Calculated properties

Ti4N [Cmmm] by r²SCAN → formation energy -0.9 eV per atom
Ba₂LaO₃ (001) [Immm, no. 71], 11.5 Å film by r²SCAN → mean distance to the nearest neighbour 2.524 Å, distance between the film's outermost nuclei 9.850 Å, shortest distance between two atoms 2.338 Å